DFT results

[r2SCAN on HSE06 geometries] diamond-cubic germanium, divacancy (V2), at the measured lattice, charge -3, spin 1/2, about C1 symmetry, nucleus: Ge with 3 Ge at 2.48 to 2.52 Å, 3.29 Å from the atom with the most spin (remark: probably depends on the cell's size; sensitive to the k-mesh; the isotropic part lacks core polarization): isotropic component of the germanium-73 hyperfine tensor = -83.2 MHz, anisotropic ⁷³Ge hyperfine coupling constant b (A∥ = a + 2b) = -4.10 MHz
[PBEsol on HSE06 geometries] zinc-blende SiGe in F-43m, interstitial F, an ordered alloy, charge 0, spin 1/2, about Cs symmetry, nucleus: Ge with 4 Si at 2.38 to 2.41 Å, 3.27 Å from the atom with the most spin, mean of 2 alike (remark: this charge is never the stable one; the isotropic part lacks core polarization): isotropic component of the germanium-73 hyperfine tensor = -13.8 MHz, anisotropic ⁷³Ge hyperfine coupling constant b (A∥ = a + 2b) = 0.07 MHz
[DD-PBE0 on HSE06 geometries] β-trisilicon tetranitride, germanium atom occupying a nitrogen lattice site, charge -2, spin 1/2, on the N site with 3 Si at a mean 1.74 Å, about Cs symmetry, nucleus: Ge with 3 Si at 2.19 to 2.22 Å, part of the defect, 2.19 Å from the atom with the most spin (remark: this charge is never the stable one; the isotropic part lacks core polarization): isotropic component of the germanium-73 hyperfine tensor = 2.23 MHz, anisotropic ⁷³Ge hyperfine coupling constant b (A∥ = a + 2b) = 0.21 MHz
[r2SCAN on HSE06 geometries] elemental silicon-I, substitutional germanium impurity paired with a carbon interstitial defect, charge +1, spin 1/2, about Cs symmetry, nucleus: Ge with 4 Si at 2.41 to 2.50 Å, part of the defect, 3.81 Å from the atom with the most spin (remark: sensitive to the k-mesh; the isotropic part lacks core polarization): isotropic component of the germanium-73 hyperfine tensor = 1.02 MHz, anisotropic ⁷³Ge hyperfine coupling constant b (A∥ = a + 2b) = -0.05 MHz
[r2SCAN on HSE06 geometries] α-quartz silicon(IV) oxide in P3_221, germanium atom occupying a silicon lattice site paired with a germanium atom occupying a silicon lattice site, charge -1, spin 1/2, about C1 symmetry, nucleus: Ge with 4 O at 1.72 to 1.75 Å, part of the defect, 2.87 Å from the atom with the most spin (remark: this charge is never the stable one; the isotropic part lacks core polarization): isotropic component of the germanium-73 hyperfine tensor = -2.49 MHz, anisotropic ⁷³Ge hyperfine coupling constant b (A∥ = a + 2b) = 0.40 MHz
[HSE] 4H-carborundum, germanium atom occupying a silicon lattice site paired with a carbon vacancy, 4H polytype, charge -1, spin 1/2, on the hexagonal site of C and the hexagonal site of Si, about C1 symmetry, nucleus: Ge with 3 C at 1.99 to 2.02 Å, part of the defect, 2.97 Å from the atom with the most spin (remark: the isotropic part lacks core polarization): isotropic component of the germanium-73 hyperfine tensor = -67.1 MHz, anisotropic ⁷³Ge hyperfine coupling constant b (A∥ = a + 2b) = -4.14 MHz
[DD-PBE0 on HSE06 geometries] alpha-quartz germanium oxide in P3_121, germanium vacancy, charge -3, spin 1/2, about C1 symmetry, nucleus: Ge with 4 O at 1.73 to 1.74 Å, 4.46 Å from the atom with the most spin (remark: this charge is never the stable one; the isotropic part lacks core polarization): isotropic component of the germanium-73 hyperfine tensor = 0.78 MHz, anisotropic ⁷³Ge hyperfine coupling constant b (A∥ = a + 2b) = 0.04 MHz
[PBEsol on HSE06 geometries] wurtzite GaN in P63mc, Ge on Ga's site next to a vacancy of Ga, charge -1, spin 1/2, about Cs symmetry, nucleus: Ge with 4 N at 1.79 to 1.91 Å, part of the defect, 5.12 Å from the atom with the most spin (remark: the isotropic part lacks core polarization): isotropic component of the germanium-73 hyperfine tensor = 0.15 MHz, anisotropic ⁷³Ge hyperfine coupling constant b (A∥ = a + 2b) = -0.04 MHz
[DD-PBE0 on HSE06 geometries] alpha-Al2O3 in R-3c, Ge on Al's site next to a vacancy of Al, charge 0, spin 1, about C1 symmetry, nucleus: Ge with 6 O at 1.84 to 1.95 Å, part of the defect, 3.81 Å from the atom with the most spin (remark: the ground state is unsure; the isotropic part lacks core polarization): isotropic component of the germanium-73 hyperfine tensor = 0.17 MHz, anisotropic ⁷³Ge hyperfine coupling constant b (A∥ = a + 2b) = -0.03 MHz